Task: estimate the r2SCAN+D3(BJ) result for AlTe [R3m] (pressure: 8 GPa) (remark: doubtful: two programs disagree under rev-vdW-DF2).
Answer: phonon thermal conductivity perpendicular to the c-axis at 300 K 12.19 W m⁻¹ K⁻¹

As measured, ZnS (wurtzite, P63mc) has a thermal conductivity of 27 W/(m K) (in the basal plane).
Q: What does r2SCAN give for wurtzite ZnS [P6$_3$mc] (remark: doubtful: two programs disagree under PBEsol)?
A: The phonon thermal conductivity perpendicular to the c-axis at 300 K is 37.01 W m⁻¹ K⁻¹.